First-principles data

At the PBEsol level, MoSi$_{2}$ [I4/mmm] (C11b-type, [101] tensile loading, transverse and shear stresses relaxed) shows a true tensile stress (at 1% tensile strain) of 4.71 GPa, a true tensile stress (at 2.5% tensile strain) of 11.2 GPa, a true tensile stress (at 5% tensile strain) of 20.2 GPa, a true tensile stress (at 7.5% tensile strain) of 26.9 GPa and a true tensile stress (at 10% tensile strain) of 31.9 GPa.
At the ωB97M-V//ωB97X-D3(BJ) level, gaseous Ru(EtCp)Et(CO)2 (name: dicarbonyl(ethyl)(ethylcyclopentadienyl)ruthenium) (remark: not checked against measurements) shows a vertical ionization energy of 7.99 eV, an adiabatic ionization energy of 7.45 eV, an adiabatic electron affinity of 0.11 eV and an anion vertical detachment energy of 0.99 eV.
According to ωB97M-V//ωB97X-D3(BJ), gaseous SnMe3I (name: iodotrimethyltin) has a Sn 5p share of the extra electron's orbital in the relaxed anion of 34 %, a I 5p share of the extra electron's orbital in the relaxed anion of 22 %, a Sn 5s share of the extra electron's orbital in the relaxed anion of 20 %, a C 2p share of the extra electron's orbital in the relaxed anion of 12 % and a root-mean-square radius of the extra electron's orbital in the relaxed anion of 2.5 Å.
At the HISS level, a Si dangling bond (backed by two Si and one O) with added H near the interface of HfO2/nitrided SiO2 on Si(001) (0.4 Å beneath the top (001) surface of Si in contact with SiO$_{2}$, interface 1) (remark: one site in one model; a lower structure may be missing; the same calculation in HSE06 missed its lab check) shows a binding energy (positive if bound) relative to a free H atom (charge 0 before and after) of 3.70 eV, a binding energy (positive if bound) relative to a free H atom (Fermi level at the VBM of Si) of 3.30 eV, a binding energy (positive if bound) relative to a free H atom (Fermi level at mid-gap of Si) of 3.70 eV and a binding energy (positive if bound) relative to a free H atom (Fermi level at the CBM of Si) of 3.70 eV.